Simulation summary

Task: estimate the PBEsol+D3(BJ) result for a neutral V$_{Si}$ center in jadeite (NaAlSi$_{2}$O$_{6}$) (C2/c) (supercell of 40 atoms).
Answer: net spin magnetic moment per cell 4 μ_B and largest local spin magnetic moment μ$_{spin}$ 1.139 μ_B

Task: estimate the DFT (PBEsol) result for trigonal GaAlNP (P3m1) (+2% biaxial strain in the (0001) plane, indexed on the ordered cell).
Answer: a 3.526 Å and c lattice constant 5.745 Å